First-principles data

* Rb$_{2}$Ce$_{2}$S$_{5}$ (space group Cmce, orthorhombic): r2SCAN+rVV10 m$_{e}$* 21.00 m_0
* Y2CuSi (space group P21/m): r2SCAN ρ × λ (worst axis) 39.7 ×10⁻¹⁶ Ω m², spin polarization of the current 46 %
* Rb2NpF8 (space group I4/mmm): r2SCAN ratio of bulk to shear moduli (K/G) 3.40, speed of longitudinal sound waves 2.52 km/s, transverse elastic wave velocity v$_{t}$ 1.16 km/s, Debye-averaged speed of sound 1.30 km/s, Debye temp. 138 K, minimal lattice thermal conductivity (k$_{min}$) 0.34 W/m-K
* CaAg$_{2}$In (space group Fm$\bar{3}$m, cubic): r2SCAN unscreened Drude ħω_p 6.35 eV, energy of the lowest-lying plasmon 3.56 eV, transparency bandwidth above the plasmon resonance 0.00 eV, −ε′/ε″ (633 nm) 1.4, fraction of incident sunlight absorbed by an opaque specimen 26 %, light transmittance τ$_{v}$ of a 10 nm layer 36 %
* Y$_{4}$Ti$_{3}$GeO$_{14}$ (space group R$\bar{3}$m, rhombohedral): r2SCAN shifted to the HSE06 gap long-wavelength index of refraction 2.11, ε$_{∞}$ 4.47, real part of the complex refractive index at 589 nm 2.17, birefringence Δn at long wavelengths 0.013, birefringence Δn at 589 nm 0.012, V-number 29
* K$_{3}$CrO$_{4}$ (space group Fmm2, orthorhombic): r2SCAN+U nearest-neighbour Cr–O distance 1.70 Å, nearest-neighbour K–O distance 2.60 Å
* zircon-type ScAsO$_{4}$ (space group I4$_{1}$/amd, tetragonal): r2SCAN number of 2p electrons per oxygen atom in filled states 5.0, occupied O 2p band centre relative to the VBM -2.21 eV
* Ca$_{9}$Sn$_{3}$O$_{2}$ (space group P$\bar{3}$m1, trigonal): r2SCAN electron count per formula unit in the interstitial region 0.98